DFT results

Fm-3m Na2S(111) on Fm-3m PbPo(111) by r2SCAN+rVV10 with HSE06 band edges → conduction band lineup (film measured from the substrate) 1.68 eV